| crystal | space group | system | theory | remark | result |
|---|---|---|---|---|---|
| yttrium gallium garnet (Ga5O12Y3) | - | O_i center | r2SCAN with HSE06 band edges | further charges may be stable | unpaired electrons (charge +2) 0.00; unpaired electrons (charge +1) 1; unpaired electrons (charge 0) 0.00; unpaired electrons (charge -2) 0.00 |
| CoIrMgTa | F-43m, no. 216 | (100) slab, terminated by a half-occupied layer of MgTa over CoIr | DFT (r2SCAN) | - | work function 3.54 eV |
| HfN6Y5 | C2/m, no. 12 | (010) slab, terminated by Y2N2 over YHfN2 | DFT (r2SCAN) | - | tensile surface stress averaged over directions 0.7 N/m |
| HfLi2O3 | C2/c, no. 15 | Li_Hf center | r2SCAN with HSE06 band edges | - | unpaired electrons (charge -2) 1; unpaired electrons (charge -3) 0.00 |
| Rb2PtS2 | Immm | (011) surface, ending in Rb over S | r2SCAN+rVV10 | - | surface energy 0.41 J/m2 |
| L12 Ni3Pt | Pm-3m, no. 221 | single magnesium impurity atom | DFT (r2SCAN) | it replaces Ni | heat of solution at saturation 0.76 eV; change of volume 4.6 Å³ per solute atom |
| ordered CdTe0.5Se0.25S0.25 | I-42m, no. 121 | Va_S center | r2SCAN+rVV10 with HSE06 band edges | further charges may be stable | transition level above valence band (+2/0) 0.81 eV; transition level below conduction band (+2/0) 0.57 eV |
| Ba2SrTeO6 | C2/m | (11-1) surface, ending in O over SrTeO2 and, on the other side, ending in O over 2 Ba | DFT (r2SCAN) | - | mean surface energy 1.01 J/m²; filled surface states above valence top 0.64 eV; empty surface states below conduction bottom 1.57 eV; mean tensile surface stress averaged over directions 0.8 N/m |